Simulation summary

Ti on Y's site in cubic Y2O3 (Ia-3) (charge +2, spin 1/2, on the Y site with 6 O at a mean 2.28 Å, about C1 symmetry, nucleus: Y with 6 O at 2.21 to 2.39 Å, 2.32 Å from the atom with the most spin) was studied in r2SCAN on HSE06 geometries (remark: the isotropic part lacks core polarization), where its A_iso(⁸⁹Y) equals 6.14 MHz and its ⁸⁹Y dipolar hyperfine coupling constant T (A∥ = A_iso + 2T) equals -0.18 MHz.